Computed values

3C-gallium phosphide, Au on the Ga site, charge -1, spin 1/2, about Cs symmetry, nucleus: Ga with 4 P at 2.32 to 2.37 Å, 5.95 Å from the atom with the most spin / DD-PBE0 on HSE06 geometries (remark: the isotropic part lacks core polarization) / A_iso(⁶⁹Ga): 34.0 MHz / axial hyperfine coupling constant b of ⁶⁹Ga (with A∥ = a + 2b): 3.96 MHz
underdense amorphous InGaZnO4 of density 5.53 g/cm³, O atom (of those within 4 Å) whose 1s level changes most at an O vacancy holding one H (charge -1; with two electrons trapped on metals) / HSE06 ΔSCF on r2SCAN geometries (remark: not checked against measurements; a learned potential made the glass; without the cell's charged background, about 0.2 eV higher per unit of positive charge; some sites may ionize in a larger cell; some sites aren't minima in HSE06; some sites include a lasting rearrangement of the glass; most sites are probably less stable than at charge +1) / average O 1s chemical shift from the mean oxygen binding energy in the defect-free film (29 sites): -0.32 eV / O 1s BE shift vs. the defect-free film's O mean (lowest of 29 sites): -1.30 eV / E_b(O 1s, highest of 29 sites) − E_b(O 1s, defect-free film mean): 0.94 eV / mean core-level binding-energy shift ΔE_B of O 1s (3 sites bonded to 2 In and 2 Zn, zero at the O average of the defect-free film): -0.58 eV